Compound	Case	Theory	Remark	Substitution energy [eV]
WTe2	I substituting for Te in a sheet, 1 in 24	DFT (PBE)	doubtful: it includes the strain energy of another functional's geometry	1.3